Crystal & System & Theory & Remark & Thermodynamic threshold energy at 0 K [eV] \\
\hline
gas-phase dissociative ionization e⁻ + InCl2(NMe2) → InCl(NMe2) + Cl⁺ + 2 e⁻ & - & CCSD(T)//ωB97X-D3(BJ) & not checked against measurements & 16.65 \\
the gas-phase dissociative ionization e⁻ + PtOCl → PtO + Cl⁺ + 2 e⁻ & - & ωB97M-V//ωB97X-D3(BJ) & not checked against measurements; a ground state's spin is unsure; spin-contaminated & 16.32 \\
gas-phase ion-pair formation e⁻ + Mo(NtBu)2(NMe2)2 → Mo(NtBu)(NMe2)2⁻ + NtBu⁺ (rearranged) + e⁻ & - & ωB97M-V//ωB97X-D3(BJ) & not checked against measurements; the double hybrid and the other functionals disagree & 10.05 \\
the gas-phase dissociative ionization e⁻ + NCO → CO + N⁺ + 2 e⁻ & parent molecule: the neutral radical of the isocyanato ligand & PBE0-D3(BJ)//ωB97X-D3(BJ) & not checked against measurements & 17.56 \\
Ge(NH₂) + H⁻ channel of DEA to gaseous GeH(NH₂) & - & B2GP-PLYP-D3(BJ)//ωB97X-D3(BJ) & not checked against measurements & 2.34 \\
gas-phase ion-pair formation e⁻ + SiH2(NsBu2) → SiH(NsBu2)⁺ + H⁻ + e⁻ & - & B2GP-PLYP-D3(BJ)//ωB97X-D3(BJ) & not checked against measurements & 9.13 \\
gas-phase EI fragmentation pathway ZrFCl + e⁻ → ZrF + Cl⁺ + 2e⁻ & - & r2SCAN-D4//ωB97X-D3(BJ) & not checked against measurements; a ground state's spin is unsure & 18.38 \\
gas-phase dissociative ionization e⁻ + ZnEtBr → ZnEt + Br⁺ + 2 e⁻ & - & ωB97M-V//ωB97X-D3(BJ) & not checked against measurements & 15.74 \\
the gas-phase dissociative electron attachment e⁻ + Ir(SiH3)(CO)3 → Ir(SiH3)(CO)2⁻ + CO & - & ωB97M-V//ωB97X-D3(BJ) & not checked against measurements & -0.10 \\
F atom elimination from RuOF upon gas-phase electron capture to leave the RuO⁻ anion & - & B2GP-PLYP-D3(BJ)//ωB97X-D3(BJ) & not checked against measurements; a ground state's spin is unsure; spin-contaminated & 3.49 \\
dissociative attachment of a free electron to an isolated SbH molecule to form Sb⁻ and H & - & PBE0-D3(BJ)//ωB97X-D3(BJ) & not checked against measurements & 1.41 \\
F atom elimination from SiOF(OH) upon gas-phase electron capture to leave the SiO(OH)⁻ anion & - & PBE0-D3(BJ)//ωB97X-D3(BJ) & not checked against measurements & 3.67 \\
the gas-phase dissociative ionization e⁻ + RhCp(chd) → RhCp + chd⁺ + 2 e⁻ & chd: 1,3-cyclohexadiene & PBE0-D3(BJ)//ωB97X-D3(BJ) & not checked against measurements & 11.14 \\
gas-phase dissociative ionization e⁻ + MoO2Cl2(SMe2) → MoO2Cl(SMe2) + Cl⁺ + 2 e⁻ & - & PBE0-D3(BJ)//ωB97X-D3(BJ) & not checked against measurements & 16.31 \\
gas-phase dissociative electron attachment e⁻ + Ta(tBu)Cl4 → TaCl4⁻ + tBu & - & B2GP-PLYP-D3(BJ)//ωB97X-D3(BJ) & not checked against measurements; a ground state's spin is unsure & 0.34 \\
the gas-phase dissociative electron attachment e⁻ + SiH3(CF3) → SiH3 + CF3⁻ & - & ωB97M-V//ωB97X-D3(BJ) & not checked against measurements & 1.89 \\